Simulation summary

Calculations on the band of the O-H stretch of weakly hydrogen-bonded OH bonded to Si (2 modes per cell) at the reacting site before the step O-H* + HfBr4 → O-HfBr3* + HBr on α-cristobalite SiO2(101) with 4.9 single silanols per nm² (1.6 nm² cell) with rev-vdW-DF2 (remark: not checked against measurements) yield an IR intensity per cell from the dynamic dipole normal to the surface of 34 km/mol.